DFT results

Cu2HgSnSe2S2 (space group C2)
functional: DFT-r2SCAN
cell volume per atom: 23 Å3/atom

Tl2UCl5 (space group Pnma)
functional: r2SCAN+rVV10
modulus of rigidity: 12 GPa
Young's modulus: 30 GPa

Bi4Ni6O19 (space group I23)
functional: DFT-r2SCAN
cell volume per atom: 11 Å3/atom

Ca<sub>3</sub>Mg<sub>2</sub>Cu<sub>2</sub>As<sub>4</sub> (space group P-3m1)
functional: DFT-r2SCAN
modulus of rigidity: 45 GPa
Young's modulus: 109 GPa

Sr<sub>2</sub>PtO<sub>3</sub> (space group Pmm2)
functional: r2SCAN+rVV10
E<sub>f</sub>: -2.3 eV per atom

K<sub>5</sub>Mo<sub>3</sub>O<sub>11</sub>(OH) (space group P-1)
functional: DFT-r2SCAN
electron self-trapping energy: 1.12 eV
energy of the self-trapped electron level below the conduction band edge: 2.30 eV
energy level below the CBM of an electron self-trapped on Mo: 2.30 eV

CaMg<sub>2</sub>Zn<sub>12</sub>GeF<sub>32</sub> (space group C2)
functional: r2SCAN+rVV10
cell volume per atom: 12 Å3/atom

AlHf2SbN2 (space group P63/mmc)
functional: DFT-r2SCAN
compression modulus: 184 GPa

Zn<sub>3</sub>BN<sub>3</sub> (space group P6<sub>3</sub>/mmc)
functional: DFT-HSE06
calculated VBM–CBM gap: 1.5 eV

Gd<sub>7</sub>Cu<sub>16</sub>ZnO<sub>32</sub> (space group P1)
functional: DFT-HSE06
cell volume per atom: 11 Å3/atom

ZnBe<sub>4</sub>Te<sub>5</sub> (space group I-4)
functional: DFT-HSE06
magnetic moment per atom: 0.0 μ_B/atom

SrV<sub>2</sub>O<sub>5</sub> (space group Pmmn), (031) slab
functional: DFT-r2SCAN
surface energy σ: 1.0 J/m^2

CuBeGaSe<sub>3</sub> (space group Cc), (13-3) slab
functional: r2SCAN+rVV10
surface energy σ: 0.6 J/m^2

BaHfN<sub>2</sub> (space group P4/nmm), (001) slab
functional: RPBE
C adsorption energy (RPBE): 2.77 eV

Sc<sub>5</sub>Pd<sub>4</sub>Pt<sub>5</sub>ZnSn<sub>4</sub> (space group I-4), (312) slab
functional: DFT-r2SCAN
surface energy σ: 1.2 J/m^2

AgIn3Se5 (space group C2221)
functional: r2SCAN+rVV10
magnetic moment per atom: 0.0 μ_B/atom